According to r2SCAN, an In atom (bonded to 5 O; to 6 O without the defect; 2.14 Å from the defect) at an O vacancy (charge 0; the missing O was bonded to 3 In; nearest metals In at 1.9 Å, In at 2.0 Å, In at 2.1 Å, Zn at 2.9 Å and Ga at 3.4 Å) in melt-quenched amorphous InGaZnO4 (quench rate 3 K/ps) (remark: such values missed their lab check, which had only other elements; a learned potential made the glass) has a quadrupole coupling C_Q of ¹¹⁵In of -203 MHz and a field-gradient asymmetry η of 0.35.